Q: What does PBEsol give for C substituting for Si at the Σ9 (221)[1-10] symmetric tilt grain boundary in fluorite CoSi2 (solute coverage of one atom per 1.27 nm²) (remark: not checked against measurements)?
A: The segregation energy from a substitutional site in bulk CoSi2 (negative if bound) (most stable site) is -1.20 eV.